gaseous Fe(CO)4(N2), name: tetracarbonyl(dinitrogen)iron
functional: binary-encounter-Bethe (BEB) theory on Hartree-Fock orbitals with an ωB97M-V threshold
remark: not checked against measurements; its ionization threshold is unsure
electron collisional ionisation rate coefficient in a Maxwellian plasma with kT_e = 2 eV: 4.1e-16 m³/s
electron collisional ionisation rate coefficient in a Maxwellian plasma with kT_e = 3 eV: 2.4e-15 m³/s
electron collisional ionisation rate coefficient in a Maxwellian plasma with kT_e = 5 eV: 1.4e-14 m³/s
electron collisional ionisation rate coefficient in a Maxwellian plasma with kT_e = 10 eV: 7.9e-14 m³/s